{"compound": "Ga2AlP2As", "space_group": "P-3m1", "method": "DFT-PBEsol", "formation energy per atom [eV atom⁻¹]": -0.15}
{"compound": "LiSnNO", "space_group": "R3m", "method": "DFT-PBEsol", "formation energy per atom [eV atom⁻¹]": -0.95}